Calculated properties

Within MACE-MPA-0 (machine-learned potential), PdNiGe2 (Pmn2_1, no. 31) is found to have a bulk modulus of 119 GPa.